First-principles data

At the HSE06 level, the (Zr_Hf + Lu_Hf) complex in monoclinic hafnium oxide (charge +1, spin 1, about C1 symmetry, nucleus: O with 2 Hf at 2.12 to 2.13 Å, 1 Zr at 2.17 Å and 1 O at 2.34 Å, 5.04 Å from the atom with the most spin) shows a Fermi contact hyperfine coupling a_iso of ¹⁷O of -27.3 MHz, a uniaxial hyperfine constant b of the oxygen-17 nucleus (A∥ = a + 2b) of -36.8 MHz, a quadrupolar coupling constant χ of oxygen-17 of -7.69 MHz, a quadrupole asymmetry parameter of 0.23, a N↑ − N↓ in the atom's Voronoi cell of 0.462 electrons and a s-projected spin magnetization within the atom's PAW sphere of 0.010 electrons. According to r²SCAN on HSE06 geometries, the (V_Al + Ga_Al) complex in α-alumina (charge 0, spin 3/2, about C1 symmetry, nucleus: O with 4 Al at 1.86 to 2.07 Å, 5.56 Å from the atom with the most spin) (remark: a state with opposed spins is lower; the ground state is unsure; in a test radical the isotropic part was over 25% off the all-electron value) has a Fermi contact hyperfine coupling a_iso of ¹⁷O of -13.2 MHz and a uniaxial hyperfine constant b of the oxygen-17 nucleus (A∥ = a + 2b) of -8.74 MHz. At the HSE06 level, a Ni_Zr center in monoclinic zirconia (charge -1, spin 1/2, about C1 symmetry, nucleus: O with 3 Zr at 2.13 to 2.39 Å and 1 Ni at 2.19 Å, 2.19 Å from the atom with the most spin) shows a Fermi contact hyperfine coupling a_iso of ¹⁷O of -7.38 MHz, a uniaxial hyperfine constant b of the oxygen-17 nucleus (A∥ = a + 2b) of 1.55 MHz, a quadrupolar coupling constant χ of oxygen-17 of -2.88 MHz, a quadrupole asymmetry parameter of 0.28, a N↑ − N↓ in the atom's Voronoi cell of -0.014 electrons and a s-projected spin magnetization within the atom's PAW sphere of 0.001 electrons.